A sheet of Mo3 S1 Se7 W1 (+1% in-plane biaxial strain) was studied in DFT-r2SCAN (remark: doubtful), where its ionization potential equals 5.7 eV.